formula	space group	functional	formation energy per atom [eV/atom]
Nb2W4Mo3	P-3m1	DFT (PBEsol)	-0.1